First-principles data

When Be on Si's site in 3C-SiC (F-43m) (charge -1, 1 unpaired electron, no free-carrier scattering, 1e20 defects/cm³) is calculated with HSE06 (partly with r2SCAN force constants) + T-matrix and Boltzmann transport (remark: the same calculation in r2SCAN missed its lab check on dopants that give free carriers; the defect's scattering is probably a little low; leaves out scattering by the defect's spin or reorientation; from a small supercell, whose images affect the defect strongly), the ⟨τ_ph-def⁻¹⟩ at 2 THz (IFC perturbation only) is 0.21 ns⁻¹, the ⟨τ_ph-def⁻¹⟩ at 3 THz (IFC perturbation only) is 1.2 ns⁻¹, the ⟨τ_ph-def⁻¹⟩ at 4 THz (IFC perturbation only) is 4.7 ns⁻¹, the ⟨τ_ph-def⁻¹⟩ at 6 THz (IFC perturbation only) is 88 ns⁻¹, the ⟨τ_ph-def⁻¹⟩ at 8 THz (IFC perturbation only) is 88 ns⁻¹ and the ⟨τ_ph-def⁻¹⟩ at 12 THz (IFC perturbation only) is 79 ns⁻¹.